First-principles data

Task: estimate the r2SCAN+rVV10 result for an interstitial F atom in BiSbTe₃ [P2/m, monoclinic] (an ordered alloy).
Answer: nearest-neighbour F–Sb distance, charge state +1 2.08 angstrom